Computed values

Crystal & Space group & Case & Method & Elastic shear modulus [GPa] & Young's modulus [GPa] & measured \\
\hline
TiSe2S & P21/m & - & r²SCAN+rVV10 & 21 & 53 & - \\
Fe$_3$Hf & R-3m & - & r²SCAN & 93 & 236 & - \\
perovskite VYO$_3$ & Pnma & - & r²SCAN & 92 & 239 & - \\
Cd$_2$La & P6/mmm & - & r²SCAN & 25 & 63 & - \\
VAl$_3$O$_6$ & R3 & - & r²SCAN+U & 124 & 319 & - \\
CuAu-type BiNa & - & - & r²SCAN+rVV10 & 16 & 41 & - \\
Sc2CHF & P-3m1 & - & r²SCAN+rVV10 & 77 & 187 & - \\
Ag2BeSiO4 & I-4 & - & r²SCAN & 45 & 123 & - \\
Pd$_2$FeSe$_2$ & Ibam & - & r²SCAN & 33 & 89 & - \\
Ge$_2$SiO$_6$ & P4$_2$/mnm & - & r²SCAN & 171 & 423 & - \\
Fe$_2$Nb$_4$Ge & Cmmm & - & PBEsol & 104 & 267 & - \\
TiPd$_6$BaSe$_2$S$_6$ & R-3 & - & r²SCAN & 29 & 79 & - \\
IrOsTi$_3$ & Cmcm & - & r²SCAN & 116 & 296 & - \\
MoGaO$_4$ & I4$_1$/a & - & r²SCAN & 82.4 & 225 & - \\
Os$_2$Al$_2$Cu$_3$CaO$_{12}$ & Pn-3 & nonmagnetic calculation & r²SCAN+U & 112 & 289 & - \\
FeWSi & Pnma & - & r²SCAN & 105.1 & 274 & - \\
Ta$_2$Mg$_2$YLaCa$_2$O$_{12}$ & P1 & - & r²SCAN & 85 & 215 & - \\
Mo$_4$Fe$_4$MnMg$_3$O$_{16}$ & C2/m & - & r²SCAN+U & 67 & 178 & - \\
ZrHfSe$_2$ & Pmmn & - & r²SCAN+rVV10 & 73 & 184 & - \\
orthorhombic CuFrTe3Se & P212121, orthorhombic & - & r²SCAN+rVV10 & 9.3 & 23.7 & - \\
tetragonal LiAl(SeO$_{4}$)$_{2}$ & P$\bar{4}$, tetragonal & - & r²SCAN & 10 & 24 & - \\
silver iodate & Pbca & - & r²SCAN+rVV10 & 16 & 42 & - \\
bismuth oxyselenide & I4/mmm & - & r²SCAN & 27 & 74 & Young's modulus 59.9 GPa \\
germanium dioxide & C2/m & - & r²SCAN & 49 & 130 & GeO2 (amorphous, vitreous): shear modulus 18.9 GPa (77 K), Young's modulus 45 GPa (77 K) \\